Calculated properties

crystal & symmetry & theory & remark & energy of mixing from Au3Cu2 and Ag3Cu2 in the P-3m1 structure [meV/atom] \\
\hline
Ag7Au2Cu6 & R3 & BLYP & doubtful: it includes the strain energy of another functional's geometry & -13.28 \\